Within transition-state theory on r²SCAN+rVV10, the reaction NH3 → NH2* + H* (dissociative adsorption) on bare α-quartz SiO2(0001), closed by siloxane bridges (1.44 nm² cell) (remark: this method missed its lab check on barriers; another bond may react more easily; may be largely strain; the saddle may be that of another motion) is found to have a log10 reaction rate (s⁻¹ per free site, from the gas, 1 Torr, 100 °C) of -26.3, a log10 reaction rate (s⁻¹ per free site, from the gas, 1 Torr, 200 °C) of -20.3, a log10 reaction rate (s⁻¹ per free site, from the gas, 1 Torr, 300 °C) of -16.4, a log10 reaction rate (s⁻¹ per free site, from the gas, 1 Torr, 400 °C) of -13.6 and a log10 of the first-order rate constant in s⁻¹ for barrier crossing from the adsorbed state at 100 °C of -17.5.